Calculated properties

GGA-PBE predicts that a sheet of vanadium ditelluride (two layers, turned 180°, Te over V) has a magnetic moment per atom of 0.3 Bohr magnetons per atom.